Calculated properties

RPBE//rev-vdW-DF2 gives Ir(100) with an adlayer of Al atoms (supercell area of 1.19 nm²) (remark: not checked against measurements) a ΔE_f per adsorbate at 11.8 nm^-2 vs. Al(s), mean of -1.32 eV and a ΔE_f per adsorbate at 13.4 nm^-2 vs. Al(s), mean of -1.20 eV.
r2SCAN+rVV10//rev-vdW-DF2 gives an adlayer of MoCp on Mo/Si-terminated tetragonal MoSi2(110) (supercell area of 1.25 nm²) (remark: not checked against measurements; the surface itself rearranges) an integral formation energy per adsorbate at 3.2 nm⁻², Mo(s)/CH4(g)/H2(g) references of 5.41 eV.